Calculations on Sn2SiGe3 [Imm2] (+0.5% biaxial strain in the (001) plane) with DFT (LDA) yield a mean density of states in a window of roughly ±0.2 eV centred on E_F of 0.031 states/eV per atom, a total energy per atom referenced to zero strain of 0.443 meV per atom and a ⟨σ_∥⟩ (tension positive) of 0.564 GPa. Calculations on AlSb [Cmcm] with revTPSS yield a mean density of states in a window of roughly ±0.2 eV centred on E_F of 0.310 states/eV per atom and an energy difference ΔE with respect to the zincblende phase of 97.41 meV per atom.